Calculated properties

| Formula | Case | Theory | Remark | Lower bound on log10 of the Cu(111)-to-H:SiC uptake rate ratio (150 °C) | Lower bound on log10 of the Cu(111)-to-H:SiC uptake rate ratio (250 °C) | Lower bound on log10 of the Cu(111)-to-H:SiC uptake rate ratio (350 °C) | Upper bound on log10 of the ratio of the uptake rate on Cu(111) to that on H-terminated SiC at 150 °C | Upper bound on log10 of the ratio of the uptake rate on Cu(111) to that on H-terminated SiC at 250 °C | Upper bound on log10 of the ratio of the uptake rate on Cu(111) to that on H-terminated SiC at 350 °C |
|---|---|---|---|---|---|---|---|---|---|
| bare Cu(111) versus 4H-SiC(0001), with one H on each top Si atom | initial uptake of methoxo(methyl)bis(methylcyclopentadienyl)hafnium with no inhibitor, under 10 Pa of precursor | transition-state theory on optB88-vdW//r2SCAN+rVV10 (no better than guessing on published processes) | r2SCAN+rVV10 missed its lab check on sticking probabilities; first steps on ideal surfaces, not a film's selectivity; the limits are for a further step that takes 1 s or no time; this approach missed its lab check on selectivity; uptake on Cu(111) may be too high; uptake on H-terminated SiC may be too low | 14.8 | 11.8 | 9.8 | 23.0 | 18.4 | 15.3 |